- elpasolite K2LiAlF6: r2SCAN isochoric specific heat at 298 K 0.923 J/(g K)
- BaSrAg2P2 [P-3m1]: r2SCAN+rVV10 isochoric specific heat at 298 K 0.284 J/(g K)
- Li6Sr3Nb2O11 [#51]: r2SCAN isochoric specific heat at 298 K 0.635 J/(g K)
- LiBaBO3 [#14]: r2SCAN isochoric specific heat at 298 K 0.507 J/(g K)